Calculated properties

| compound | space group | system | theory | remark | result |
|---|---|---|---|---|---|
| InGaNSb | Pm | - | PET-OMat-S (machine-learned potential) | without LO-TO splitting | top optical phonon 658 cm⁻¹ |
| AlCdCa | P-62m | - | DFT-PBEsol | - | density of states within about 0.2 eV of the Fermi level 0.581 states/eV per atom |
| PbSi4C5 | R3m | uniaxial [0001] strain of -1% | DFT-PBE | - | mean transverse strain 0.134 % |
| AlIn2N3 | R3 | - | DFT-PBEsol | - | mean electron mass 0.10 electron masses |